Calculated properties

Q: What does r2SCAN+rVV10 give for the band of the Si-O stretch of OH bonded to Si (mixed with the bend of OH bonded to Si; the highest in wavenumber of 3 such; one mode per cell) at the reacting site after the step O-H* + HfCl4 → O-HfCl3* + HCl on amorphous SiO₂ surface carrying 4.1 × 10¹⁴ OH/cm² (lateral cell size 1.5 nm²) (remark: such values missed their lab check in r2SCAN+rVV10; one small patch, and a learned potential made the glass; the product may have lower forms)?
A: The harmonic wavenumber is 1064 cm-1 and the harmonic wavenumber with D in place of H is 1020 cm-1.

Task: estimate the PBEsol result for the band of the bend of NH bonded to two Si (2 modes per cell) at the reacting site before the step N-H* + SiCl4 → N-SiCl3* + HCl on β-Si3N4(0001) with 6.0 NH2 and 6.0 NH per nm² (1.5 nm² cell) (remark: such values missed their lab check in r2SCAN+rVV10).
Answer: harmonic wavenumber (intensity-weighted mean) 1183 cm-1

Task: estimate the r2SCAN+rVV10 result for the band of the Ge-H stretch of GeH bonded to Ge and two Si (one mode per cell) at the reacting site before the step Si-H* + Hf(NEtMe)4 → Si-Hf(NEtMe)3* + HNEtMe on Si0.5Ge0.5(100)-(2×1), with one H on each dimer atom (1.2 nm² cell) (remark: one random arrangement of the alloy).
Answer: harmonic wavenumber 2064 cm-1, anharmonic wavenumber (Morse estimate) 1983 cm-1 and harmonic wavenumber with D in place of H 1469 cm-1

Task: estimate the rev-vdW-DF2 result for the band of the bend of OH bonded to two Al and Zn (mixed with the bend of OH bonded to two Al; the highest in wavenumber of 3 such; one mode per cell) at the reacting site after the step O-SiMe3* + ZnEt2 → O-ZnEt* + SiMe3Et (earlier: SiMe3(NMe2) binds at O-H and loses NMe2 as HNMe2) on hydroxylated α-Al₂O₃(0001) (15.3 bridging OH/nm²) (lateral cell size 1.4 nm²) (remark: such values missed their lab check in r2SCAN+rVV10; the product may have lower forms).
Answer: harmonic wavenumber 1104 cm-1